Calculated properties

We ran r2SCAN+rVV10 shifted to the HSE06 gap on K2MgCdSb2 (space group P-4m2) and found that its theoretical excess of the optical onset over the energy gap is 0.16 eV, its energy at which direct absorption first reaches 10 per micrometre is 2.54 eV, its direct absorption coefficient at 589 nm is 4.3 per μm and its theoretical maximum power conversion efficiency of a 0.5 μm thick solar cell from direct absorption is 25.8 %.

When CaLa8Y2 (space group C2/m) is calculated with r²SCAN, the density is 5.32 g/cm³.